Computed values

monoclinic ordered Ga0.125Al0.875N (space group Cm), B_{Al} center, chemically ordered alloy, 4b site, 4 N neighbors, mean bond length 1.89 Å / DD-RSH-CAM / shortest B–N separation, defect charge +1: 1.52 Å / off-center displacement of B (charge state +1): 0.53 Å